First-principles data

Calculations on CsNaCrO$_{4}$ (P3, #143) with r²SCAN yield a density of 3.69 g/cm³, an energy above competing phases of 21 meV/atom and a cohesive energy of 4.47 eV/atom.